First-principles data

With DFT-r2SCAN, we obtain for a Si dangling bond (backed by three Si, a model of the Pb1 centre) with P in place of the Si near the interface of interface between Si₄O₅N₂ and Si(001) (in the silicon, 1.1 Å away from interface 2) (remark: one site in one model; one charge is only metastable; the same calculation in HSE06 missed its lab check) a defect level (+1/0) above EV of silicon of -1.25 eV.

Calculations on a regular Si-Si bond with added S near the interface of SiO2 on Si(001) (model 2) (1.9 Å into the Si from interface 1) with HISS (remark: one site in one model; a metastable level in HSE06; the same calculation in HSE06 missed its lab check) yield a defect level (+2/+1) above EV of silicon of 0.02 eV.